DFT results

- orthorhombic LaYAl2O6 in No. 44: PBE G_VRH 103.2 GPa, Young's modulus (Voigt–Reuss–Hill average) 260.6 GPa